DFT results

PBEsol gives Al replacing Ge (next to 4 Ge) in Ge$_{3}$Si (space group P$\bar{4}$m2, #115) (1 of 24 replaced) (remark: doubtful: it includes the strain energy of another functional's geometry) a substitution energy E$_{sub}$ of 0.3 eV.
PBE gives Se replacing N (next to 3 Si) in Ge$_{3}$Si$_{3}$N$_{8}$ (space group R3, #146) (1 of 16 replaced) (remark: doubtful: it includes the strain energy of another functional's geometry) a substitution energy E$_{sub}$ of 4.1 eV.
r²SCAN gives S replacing C (site 1 of 3) in Ti$_{4}$NbAl$_{2}$C$_{3}$ (space group R3m, #160) (1 of 12 replaced) (remark: doubtful: it includes the strain energy of another functional's geometry) a substitution energy E$_{sub}$ of 1.1 eV.
r²SCAN predicts that Ge replacing Si (site 3 of 4) in Pt$_{3}$PdSi$_{4}$ (space group Pm, #6) (1 of 16 replaced) (remark: doubtful: it includes the strain energy of another functional's geometry) has a substitution energy E$_{sub}$ of 0.4 eV.
LDA gives Bi replacing Sn in ZrSnTe$_{4}$ (space group P$\bar{3}$m1, #164) (1 of 4 replaced) (remark: doubtful: it includes the strain energy of another functional's geometry) a substitution energy E$_{sub}$ of 0.4 eV.
r²SCAN gives W replacing Ta (site 1 of 2) in YLuTa$_{2}$O$_{8}$ (space group C2, #5) (1 of 4 replaced) (remark: doubtful) a substitution energy E$_{sub}$ of 3.7 eV.
LDA predicts that In substituting for Cd (next to 1 F and 3 O) in LiCd5O3F5 (space group R3m) (1 in 10) (remark: doubtful: it includes the strain energy of another functional's geometry) has a substitution energy E$_{sub}$ of -0.9 eV.
PET-OMAD-S (machine-learned potential) predicts that Ga replacing Al in A15 Mo$_{3}$Al (space group Pm$\bar{3}$n, #223) (1 of 8 replaced) has a substitution energy E$_{sub}$ of 0.2 eV.